Calculations on orthorhombic KPaSe4 (Cmme, No. 67) with r2SCAN+rVV10 yield a formation energy of -1.30 eV/atom.

Calculations on monoclinic NdI2Br (C2/m, No. 12) with r2SCAN+rVV10 yield a formation energy of -1.77 eV/atom.